Computed values

Crystal	Symmetry	System	Theory	Remark	Result
alpha-Cl2Pd	Pnnm, #58	using the CrCl2 cell parameters	PBEsol	doubtful	density of states within about 0.4 eV of the Fermi energy 0.320 states/eV per atom
NbSSe	P-6m2, #187	-3% uniaxial deformation along [0001]	GFN1-xTB (tight binding)	-	density of states within about 0.4 eV of the Fermi energy 1.032 states/eV per atom; ΔE vs. the undeformed cell 8.271 meV/atom; applied uniaxial stress (σ > 0 for tension) -5.201 GPa
PbVGe2	P3m1	-	PBE	doubtful	density of states within about 0.4 eV of the Fermi energy 0.633 states/eV per atom; degree of spin polarisation around EF 26.06 %; largest on-site spin moment 2.020 μB
PbSi5	P2/m, #10	-	PW91	-	density of states within about 0.4 eV of the Fermi energy 0.095 states/eV per atom